DFT results

HSE06-D3(BJ)//r2SCAN+rVV10 gives the reaction O-SiHMe2* + O3 → O-SiHMe(OOOMe)* (oxidant's insertion; following O-H* + SiH2Me2 → O-SiHMe2* + H2; the grafted Si is bonded to one O of the surface) on OH-terminated α-cristobalite SiO2(101), 4.9 single SiOH/nm² (in-plane supercell area 1.63 nm²) (remark: not checked against measurements) an adsorption energy prior to reaction, negative for binding of -0.27 eV and an energy change from the separated reactants to the product, at the best site located of -3.11 eV.

ωB97M-V/SMD//B3LYP-D4 predicts that the aqueous oxidation of the Si-Si bond of Si(OH)-Si at a corner of a ten-atom cage cut from silicon and capped with H, as on a (111) face (a cluster model of silicon) by peracetic acid with HF (multi-step oxidation pathway, 3 extra explicit waters, 1 mol L⁻¹ pre-associated etchant) (remark: this method missed its lab check; the change with temperature is unreliable) has a Gibbs free energy of activation ΔG‡ at 80 °C for the greatest climb from the reactants or any previously reached minimum of 99.8 kJ mol⁻¹ and a log₁₀(k_TST/s⁻¹) per bond (80 °C, [preassociated etchant] = 1 M) of -1.9.

HSE gives a pair made of a substitutional Al dopant and a substitutional N dopant (Al_C–N_C) in cubic diamond (carbon) (lowest-energy configuration for each charge state) a hydrostatic strain-induced shift in formation energy for charge state q = 0 at ΔV/V = -1.5% of 410 meV, a hydrostatic strain-induced shift in formation energy for charge state q = 0 at ΔV/V = +1.5% of -402 meV, an E_f(ε) − E_f(0) for charge state q = 0, biaxial strain ε = -2% in the (001) plane, most favorable orientation of 949 meV, an E_f(ε) − E_f(0) for charge state q = 0, biaxial strain ε = +2% in the (001) plane, most favorable orientation of -955 meV, an E_form(ε = -1%) − E_form(ε = 0), uniaxial σ ∥ [110], q = 0, lowest-energy orientation of 224 meV and an E_form(ε = +1%) − E_form(ε = 0), uniaxial σ ∥ [110], q = 0, lowest-energy orientation of -247 meV.

rev-vdW-DF2 predicts that the band of the skeletal bend at CH bonded to two C and Co (mixed with the antisymmetric Co-C stretch of CH bonded to two C and Co; the lower in wavenumber of 2 such; 2 modes per cell) at the reacting site after the step CoCp(CO)2 → Co(C5H5)(CO)* + CO* on clean (111) surface of iridium (1.0 nm² per periodic cell) (remark: not checked against measurements; the product may have lower forms) has an infrared intensity I⊥ (per cell, field perpendicular to the surface plane) of 1.8 km/mol.

TASK on r2SCAN geometries predicts that Si (Fd-3m) with Be on 1.56% of the Si sites (7.7×10²⁰ cm⁻³) (periodic array of neutral dopants, at the undoped r2SCAN lattice, no spin-orbit coupling) (remark: the same calculation in HSE06 missed its lab check) has a calculated doping-induced change in the separation of the host-like conduction and valence band edges of -0.128 eV.

HSE predicts that B on N's site in BN (space group F-43m) (charge +1, spin 1/2, about Cs symmetry, nucleus: B with 3 N at 1.52 to 1.58 Å and 1 B at 1.61 Å, 1.61 Å from the atom with the most spin, mean of 2 alike) (remark: the ground state is unsure; in a test radical the isotropic part was over 25% off the all-electron value) has a principal ¹¹B hyperfine coupling constant of smallest magnitude of 2.86 MHz, a principal ¹¹B hyperfine coupling constant with the second-largest absolute value of 3.95 MHz, a ¹¹B hyperfine tensor eigenvalue of largest magnitude of 21.9 MHz and a core-polarization correction to the ¹¹B Fermi-contact hyperfine coupling of -4.74 MHz.

PBEsol on r2SCAN geometries gives Sb migration by the vacancy mechanism in HfN (space group Fm-3m) (on N's site, paired with a vacancy of N) (remark: the same calculation in r2SCAN missed its lab check) a diffusion activation energy at constant vacancy concentration of 2.96 eV.

RPBE//r2SCAN+rVV10 predicts that the etch reaction MgF2(s) + 2 Htfac(g) → Mg(tfac)2(g) + 2 HF(g) (tfac = trifluoroacetylacetonate) of bulk MgF2 (space group P42/mnm) (remark: only r2SCAN+rVV10 has a lab check's verdict) has an overall reaction energy per removed atom of 1.75 eV.

optB88-vdW//rev-vdW-DF2 gives the reaction Si3H8* + F* → SiH3SiH2SiH2* + HF* on Si-terminated ZrSi2(021) (axes c < a < b) (remark: the same calculation in rev-vdW-DF2 missed its lab check; an adsorbed state has a lower form, perhaps behind a barrier; a pose with a barely broken bond is lower; the path may rise further; a lower path, on which other bonds change too, may exist; only an estimate, as no saddle converged) a transition-state energy relative to the separately adsorbed reactants of 0.88 eV.

optB86b-vdW gives monolayer WS2 on a polar monolayer of α-In2Se3 (√7×√7 on 2×2 cells, rotated by 19°, the polar layer strained to fit, the polar layer's dipole away from WS2, which lies on its sixfold side) (remark: not checked against measurements) an Ev vs. top-surface vacuum level of -5.889 eV and a CBM energy referenced to the top-surface vacuum level of -5.620 eV.

optB88-vdW//rev-vdW-DF2 predicts that C2H6* dissociation to C2H5* + H* on the RuAl(110) surface exposing both Al and Ru (remark: the same calculation in rev-vdW-DF2 missed its lab check) has an energy barrier for the surface reaction from the adsorbed initial state of 0.72 eV and a transition-state energy referenced to the vapor-phase reactant of 0.32 eV.

HSE06 on r2SCAN geometries predicts that an O atom (bonded to 3 In and 1 Zn; 3.60 Å from the defect) at two interstitial H from a split H2 (charge 0; as one H on metal and a hydroxyl; the metals nearest to either H are Zn at 1.6 Å, In at 2.7 Å, In at 2.8 Å, Zn at 2.8 Å and In at 3.1 Å) in amorphous InGaZnO_x (In/Ga/Zn molar ratio 2/1/2) (remark: such values missed their lab check; a learned potential made the glass) has a ¹⁷O quadrupolar coupling constant C_Q of 3.29 MHz.

RPBE on r2SCAN geometries gives a Sn-for-Al substitution (Sn_Al) in Ta2AlC (space group P6_3/mmc) (remark: not checked against measurements) a dissolution energy of Sn with elemental bulk Sn and Al as reference states of 0.69 eV.

HSE06 on r2SCAN geometries gives an O atom (bonded to 2 Ga and 1 Zn at 1.84 to 1.98 Å) in amorphous Ga-Zn mixed oxide with a molar Ga-to-Zn ratio of 2:1 (quenched structure 4, no defects) (remark: such values missed their lab check; a learned potential made the glass) a ¹⁷O quadrupolar coupling constant C_Q of -2.11 MHz.

r2SCAN+rVV10 on r2SCAN geometries gives (111) cleavage with Sb replacing Si atoms at the fracture plane in cobalt disilicide (space group Fm-3m) (fluorite-type structure, 2.05 Sb per nm² (1 per 4 primitive surface cells), charge-neutral cell, cleaved between atomic planes 1.53 Å apart, Si-terminated on both sides) (remark: not checked against measurements) a change in rigid work of separation per Sb atom relative to the pure crystal of -1.67 eV, an ideal cleavage strength (rigid separation, estimated at the opening where the r2SCAN stress peaks) of 27.1 GPa and a relative change in peak traction compared with the pure crystal, estimated at the r2SCAN peak opening of -14.7 %.

r2SCAN-D4//rev-vdW-DF2 predicts that solid Cr(C12H13)2 (C12H13 has SMILES Cc1cc2c(C)ccc(C)[c-]2c1) (molecular crystal, SG P21/c, 6 f.u./primitive cell) (remark: the same calculation in rev-vdW-DF2 missed its lab check on differences between like compounds) has a sublimation energy at 0 K without ZPE of 116.3 kJ mol⁻¹, a molar enthalpy of sublimation at T = 298 K, taken as the electronic sublimation energy minus 2RT of 111.3 kJ mol⁻¹ and a D4 dispersion contribution to the static sublimation energy of 80.5 kJ mol⁻¹.

DD-PBE0 on HSE06 geometries gives a Fe-for-La substitution (Fe_La) in hexagonal lanthanum(III) oxide (Q = +2, S = 7/2, point group ~Cs) a total spin population on the Fe atoms of 4.17 electrons, a total spin population on the La atoms of 0.02 electrons and a total spin population on the O atoms of 2.81 electrons.

DD-RSH-CAM predicts that a Bi-for-In substitution (Bi_In) in InAl3As4 (space group P-43m) (ordered phase of the alloy) has a zero-phonon transition energy for electron capture by the q = +1 defect of 1.13 eV, a relaxation energy for electron capture in charge state +1 of 0.12 eV, a ⟨ħω⟩ (e⁻ capture, initial q = +1) of 34 meV, a HR factor S, lower limit (e⁻ capture, charge state +1) of 3.6, a classical energy barrier to non-radiative electron capture by the defect in charge state +1 of 2.07 eV and a photoluminescence peak energy for radiative recombination of a conduction-band electron with the defect in charge state +1 of 1.01 eV.

DD-PBE0 on HSE06 geometries predicts that a Pd-for-Ti substitution (Pd_Ti) in rutile titania (space group P4_2/mnm) (charge +2, spin 1, about Cs symmetry, nucleus: O with 1 Pd at 1.95 Å and 2 Ti at 1.95 to 1.97 Å, 2.97 Å from the atom with the most spin, mean of 2 alike) (remark: a lower, rearranged state exists) has an isotropic ¹⁷O HFCC of 0.57 MHz, an A_dip(¹⁷O) (A∥ = A_iso + 2A_dip) of 2.73 MHz, an eQV_zz/h at the ¹⁷O nucleus of -7.03 MHz and a spin-up minus spin-down electron count in the atom's Voronoi cell of 0.018 electrons.

r²SCAN predicts that a pair made of a Be-for-B substitution and a H interstitial defect (Be_B–H_i) in cubic boron arsenide (space group F-43m) (charge 0, Cs symmetry, local vibrational mode: the 4th highest of 5, a bend or wag of H across its bonds to Be and As, in a phonon gap) has a proportion of the vibrational mode's kinetic energy localised on the hydrogen of the defect of 0.83, a squared amplitude of the normalized mass-weighted eigenvector on a nearby B atom (larger value of 2 such atoms) of 0.05, a fraction of the mode's kinetic energy on a nearby B atom (smaller contribution of 2 such atoms) of 0.05 and an angular deviation from ⟨110⟩ of the motion of the hydrogen atom in the defect of 0 deg.

ωB97M-V/SMD//B3LYP-D4 gives Si-Si oxidation in Si(SiH3)2F-SiH3 (Si cluster model) by aqueous H2O2 + HF (multi-step oxidation pathway, 3 extra explicit waters, 1 mol L⁻¹ pre-associated etchant) (remark: this method missed its lab check) an electronic part (gas phase) of the Gibbs activation barrier at 25 °C of 61.6 kJ mol⁻¹, a continuum solvation contribution to the Gibbs energy of activation at 25 °C of -27.8 kJ mol⁻¹, a ΔZPVE term in ΔG‡ (25 °C) of 0.5 kJ mol⁻¹, a thermal enthalpy component of the free energy barrier at 25 °C of 0.4 kJ mol⁻¹ and an entropic contribution (−TΔS‡) to the Gibbs free energy of activation at 25 °C of 53.1 kJ mol⁻¹.

GGA-PBEsol gives Cu substituting for Ti at the Σ5 (210)[001] symmetric tilt boundary in rocksalt TiN (one solute per 0.80 nm² of boundary area) (remark: not checked against measurements) a ΔW_sep per solute atom (Rice-Wang), solute at the most stable site of either fracture surface, negative for embrittlement of -0.65 eV.

HSE06 ΔSCF on r2SCAN geometries gives an In atom (neighbours O at 2.11, 2.20, 2.21, 2.25 and 2.40 Å; H at 1.85 Å; nearest metal Ga at 3.16 Å; 1.85 Å from the defect) at interstitial H (charge -1; as H on metal; nearest metals In at 1.8 Å, In at 1.9 Å, In at 2.7 Å, In at 3.0 Å and Zn at 3.2 Å) in amorphous In-Ga-Zn oxide (In:Ga:Zn = 3:2:1) (remark: not checked against measurements; a learned potential made the glass; usually not the lowest form at this charge; without the cell's charged background, about 0.2 eV higher per unit of positive charge) an In 3d binding energy relative to the average for indium in the defect-free film of -0.17 eV.

r2SCAN+rVV10 predicts that the short-circuited Ru(0001)/Pca2_1-ZrO2(111)/Ru(0001) heterostructure (6 cation planes thick, hcp Ru strained to fit the film, abrupt single-domain model, polarization counted from cubic fluorite, with 1/2 O removed and 1/2 N added for each outermost cation at its top interface, polarized toward the top interface, at the interface that the polarization points toward) (remark: not checked against measurements) has a Zr(film)–Ru(electrode) contacts per unit interface area of 37.2 per nm², a length of the shortest contact between zirconium in the film and ruthenium in the electrode of 2.68 angstrom and an average Zr–Ru contact length (Zr in the film, Ru in the electrode) of 3.28 angstrom.

LAK on r2SCAN geometries gives an H atom (neighbours In at 1.88 Å (which has 5 O), Ga at 2.08 Å (3 O), In at 2.32 Å (3 O); nearest O at 2.72 and 2.74 Å) at an O vacancy holding one H (charge 0; as H on metal; the missing O was bonded to 2 In and 1 Ga; nearest metals In at 2.0 Å, In at 2.1 Å, Ga at 2.2 Å, Ga at 3.4 Å and In at 3.5 Å) in InGaZnO4 (amorphous, quench rate = 270 K/ps) (remark: a learned potential made the glass; the structure isn't a minimum in HSE06; this form is never the stable one in HSE06) a s contribution to the local spin moment in the PAW sphere of 0.041 electrons.

r²SCAN gives an O vacancy with added NH near the interface of Al2O3 on Al0.25Ga0.75N(0001) (Al0.25Ga0.75N(0001)/a-Al2O3, Ga face, interface 1, distance 0.8 Å into a-Al2O3) (remark: one site in one model; not checked against measurements) a NH-radical binding energy (bound if >0), q = +1 before and after binding of 4.09 eV, a NH-radical binding energy (bound if >0), q = 0 before and after binding of 6.00 eV and an Eb(NH) relative to the isolated NH radical, Eb > 0 if bound, EF = EC of Al0.25Ga0.75N of 6.00 eV.

harmonic transition-state theory on RPBE//rev-vdW-DF2 gives Rh(acac)(CO)2* = Rh(acac)(CO)* + CO* on Al-covered Rh(111), 11.4 Al per nm² (1.57 nm² cell, acac: acetylacetonate) (remark: the layer has a lower arrangement that the search missed; the surface itself rearranges; the search may have missed a lower arrangement of the layer; may be too fast, as any rise to the separated fragments isn't counted) a log10 of the reactive sticking coefficient at 300 °C of 0.0.

PW6B95-D3(BJ)//ωB97X-D3(BJ) gives the gas-phase reaction WO2Cl2 + CH3SH → WO2(CH3S)Cl + HCl (remark: the same calculation in ωB97M-V missed its lab check on transition metals' reaction enthalpies) a reaction enthalpy ΔHr (298 K) of 20.2 kJ mol⁻¹.

HSE predicts that an In atom (bonded to 3 O at 2.08 to 2.15 Å and 1 N at 2.17 Å; bonded to the added N; 6.0 Å into the amorphous InGa3Zn2O8 from the other interface) at N on O's site with added H (charge 0; 4.9 Å into the amorphous InGa3Zn2O8 from the interface) in a stack of amorphous HfO2 film on amorphous InGa3Zn2O8 (remark: one small model of the interface; includes a wider rearrangement of the stack) has a ground-state IAO charge of In of 1.17 e.

r2SCAN+rVV10 gives Pt(MeCp)Me3 adsorbed on GaN(0001), with OH on three in four of the top Ga atoms and H2O on the rest (associative (non-dissociative) adsorption at 0.95 nm⁻²) (remark: not checked against measurements; the slab has an unscreened polarization field; the surface is metastable, as it has a lower form) an adsorption energy (negative if bound) of -0.66 eV.

HISS predicts that a Mg-for-Sc substitution (Mg_Sc) in cubic scandium(III) oxide (space group Ia-3) (6-coordinate Sc site, mean Sc–O bond length 2.12 Å, spin-only moments 1 μB (charge 0) and 0 μB (charge -1), charge 0 in a higher-lying local minimum) (remark: the same atoms are lower as another defect; from an extrapolated curve; such values missed their lab check) has a relaxation energy in charge state 0, from the equilibrium geometry of charge state -1 of 1.39 eV and an electron–phonon coupling strength (Huang–Rhys factor) in charge state 0, from the geometry of charge state -1 of 29.

GGA-PBEsol predicts that a 2-atom Mn cluster on a free monolayer of MoS2, with one top S in 16 missing (unreacted with the surface) (remark: the same calculation in r2SCAN+rVV10 missed its lab check; only one of the forms has an atom in the vacancy; the heaped form may be barely stable, or a saddle; its magnetic state differs between methods; the flat form isn't level) has a total energy difference, heaped or upright configuration minus flat-lying configuration of 2.44 eV.